{"formula": "Ag3AsS4", "sg": "Pmn21", "case": "Ag self-interstitial, in the growth that favours it most", "xc": "r2SCAN with HSE06 band edges", "remark": "further charges may be stable", "formation energy (EF = Eg/2) [eV]": 0.60}
{"formula": "intermetallic Sr2RhCu", "sg": "R3m", "xc": "r2SCAN+rVV10", "atomic volume [Å³/atom]": 30.6}
{"formula": "cadmium zinc selenide CdZnSe2", "sg": "I-42d", "case": "Cd_Zn + Zn_Cd antisite pair, charge: 0", "xc": "r2SCAN+rVV10", "ΔE for site exchange of a nearby atom pair [eV]": 0.13}
{"formula": "CuP2Se", "sg": "Pbca", "case": "As substitutional on Se", "xc": "r2SCAN+rVV10 with HSE06 band edges", "acceptor ionization energy (0/−1) [eV]": 0.71, "trap depth Ec − Et (0/−1) [eV]": 0.75}
{"formula": "Ge5AsTe4(101) slab", "sg": "I4/mmm", "case": "terminated by a half layer of Ge, with Te, Ge and As beneath", "xc": "r2SCAN+rVV10", "workfunction [eV]": 4.57}
{"formula": "antiperovskite Mn3PdN", "case": "neutral vacant Mn site, Mn-rich", "xc": "r²SCAN", "formation enthalpy [eV]": 1.24}
{"formula": "mohite (Cu2SnS3)", "case": "Sb substitutional on Sn, in the growth that favours it most", "xc": "r2SCAN with HSE06 band edges", "remark": "further charges may be stable", "formation energy in the -1 charge state with the Fermi level at the valence band maximum [eV]": 1.44}
{"formula": "niobium vanadium selenide Nb2VSe4", "sg": "C2/m", "case": "(40-1) face, Se-terminated, with V and Nb beneath", "xc": "r²SCAN", "workfunction [eV]": 3.73}